Calculated properties

HSE06 gives Sc2IrNi (Fm-3m) a density of electronic states g(E) within roughly 0.4 eV on either side of the Fermi level of 0.429 states/eV per atom.
PBEsol gives tetragonal Cu₃Ti₂ (#129) a density of electronic states g(E) within roughly 0.4 eV on either side of the Fermi level of 0.559 states/eV per atom, a spin polarization near the Fermi level of 2.58 % and a maximum site-projected spin moment of 0.197 μ_B.
PBEsol gives MoPt2-type Pt₂W a density of electronic states g(E) within roughly 0.4 eV on either side of the Fermi level of 0.518 states/eV per atom.
LDA predicts that monoclinic FMoSeTe (#10) ((1,1) superlattice) (remark: doubtful: the cells may differ in a second way, such as a distortion that only some of them made, so their differences needn't come from the stated change) has a density of electronic states g(E) within roughly 0.4 eV on either side of the Fermi level of 0.435 states/eV per atom.
LDA predicts that rhombohedral Ag₃Mg₃Pt₂ (#166) ((1,1) superlattice) has a density of electronic states g(E) within roughly 0.4 eV on either side of the Fermi level of 0.361 states/eV per atom.
r²SCAN gives tetragonal AuCd₂In₂Rh (#123) ((2,2) superlattice) a density of electronic states g(E) within roughly 0.4 eV on either side of the Fermi level of 0.436 states/eV per atom.
PBEsol gives ZrHf2Se (Cmcm) a density of electronic states g(E) within roughly 0.4 eV on either side of the Fermi level of 0.617 states/eV per atom.
r²SCAN gives cubic Ni₄TaZn (#216) a density of electronic states g(E) within roughly 0.4 eV on either side of the Fermi level of 0.755 states/eV per atom.
r²SCAN gives hexagonal CW a density of electronic states g(E) within roughly 0.4 eV on either side of the Fermi level of 0.142 states/eV per atom.
r²SCAN gives tetragonal BaCa₂Mg (#99) a density of electronic states g(E) within roughly 0.4 eV on either side of the Fermi level of 1.052 states/eV per atom, an isotropic shear modulus μ (Hill approximation) of 6.93 GPa, an E_VRH of 18.23 GPa, an elastic stiffness c11 of 23.71 GPa, an elastic stiffness c12 of 10.30 GPa and an elastic stiffness c13 of 15.75 GPa.
r²SCAN gives orthorhombic BaCu₂Si₄Sr (#38) ((1,1) superlattice) a density of electronic states g(E) within roughly 0.4 eV on either side of the Fermi level of 0.361 states/eV per atom.
LDA gives tetragonal CoRhZr₄ (#123) ((1,1) superlattice) a density of electronic states g(E) within roughly 0.4 eV on either side of the Fermi level of 1.069 states/eV per atom, a maximum site-projected spin moment of 0.000 μ_B and a spin polarization near the Fermi level of -1.68 %.
TPSS predicts that orthorhombic Al₂CoCuPt (#25) ((1,1) superlattice) has a density of electronic states g(E) within roughly 0.4 eV on either side of the Fermi level of 0.533 states/eV per atom.
PBEsol predicts that tetragonal BaCu₂EuF₂Se₂ (#99) ((1,1) superlattice) has a density of electronic states g(E) within roughly 0.4 eV on either side of the Fermi level of 0.970 states/eV per atom, a spin polarization near the Fermi level of 98.13 % and a maximum site-projected spin moment of 6.624 μ_B.
MS-B86bl gives CrTi2HfC2N2 (Cm) (2 + 2 superlattice) a density of electronic states g(E) within roughly 0.4 eV on either side of the Fermi level of 0.219 states/eV per atom, a spin polarization near the Fermi level of -25.91 % and a maximum site-projected spin moment of 2.305 μ_B.
GAM predicts that Sc2GeTe (R-3m) has a density of electronic states g(E) within roughly 0.4 eV on either side of the Fermi level of 0.325 states/eV per atom.
LAK gives hexagonal GeNiV (#187) a density of electronic states g(E) within roughly 0.4 eV on either side of the Fermi level of 0.970 states/eV per atom.
SCAN gives rutile NbO₂ a density of electronic states g(E) within roughly 0.4 eV on either side of the Fermi level of 0.429 states/eV per atom.
HSE06 predicts that Sr2AgMg (P21/m) has a density of electronic states g(E) within roughly 0.4 eV on either side of the Fermi level of 0.675 states/eV per atom.
WC gives hexagonal AlB₂ (#191) a density of electronic states g(E) within roughly 0.4 eV on either side of the Fermi level of 0.123 states/eV per atom.
LDA predicts that orthorhombic BCVW (#31) ((1,1) superlattice) has a density of electronic states g(E) within roughly 0.4 eV on either side of the Fermi level of 0.349 states/eV per atom.
PBEsol predicts that Ti4GeBCP (P3m1) (1 + 1 superlattice) has a density of electronic states g(E) within roughly 0.4 eV on either side of the Fermi level of 0.489 states/eV per atom.
WC predicts that Ti4Sn2CP (P-3m1) (1 + 1 superlattice) has a density of electronic states g(E) within roughly 0.4 eV on either side of the Fermi level of 0.605 states/eV per atom.
MN12-SX gives rhombohedral Cu₆Mg₄PdPt (#166) ((1,1) superlattice) a density of electronic states g(E) within roughly 0.4 eV on either side of the Fermi level of 0.218 states/eV per atom.
rVV10 gives rhombohedral Se₄WZr (#160) ((1,1) superlattice) a density of electronic states g(E) within roughly 0.4 eV on either side of the Fermi level of 0.308 states/eV per atom, an isotropic shear modulus μ (Hill approximation) of 21.60 GPa, an E_VRH of 55.74 GPa, an elastic stiffness c11 of 125.4 GPa, an elastic stiffness c12 of 52.41 GPa and an elastic stiffness c13 of 13.06 GPa.
r²SCAN predicts that trigonal O₂Sc₄TiZr (#164) ((2,2) superlattice) has a density of electronic states g(E) within roughly 0.4 eV on either side of the Fermi level of 0.862 states/eV per atom.
rVV10 gives 4Hb-S₂Ta a density of electronic states g(E) within roughly 0.4 eV on either side of the Fermi level of 0.543 states/eV per atom.
HSE06 gives YSiGe (P6/mmm) (1 + 1 superlattice) a density of electronic states g(E) within roughly 0.4 eV on either side of the Fermi level of 0.407 states/eV per atom.
MS2 gives MoIr3 (P63/mmc) a density of electronic states g(E) within roughly 0.4 eV on either side of the Fermi level of 0.628 states/eV per atom.
LDA predicts that Hf2TaNbMn4 (P4/mmm) (1 + 1 superlattice) has a density of electronic states g(E) within roughly 0.4 eV on either side of the Fermi level of 0.871 states/eV per atom and a maximum site-projected spin moment of 0.000 μ_B.
PBEsol predicts that orthorhombic GaIn₃PdPt (#67) ((1,1) superlattice) (remark: doubtful) has a density of electronic states g(E) within roughly 0.4 eV on either side of the Fermi level of 0.348 states/eV per atom.
PBEsol gives CoNiAlSi2 (P2/m) (1 + 1 superlattice) a density of electronic states g(E) within roughly 0.4 eV on either side of the Fermi level of 0.247 states/eV per atom.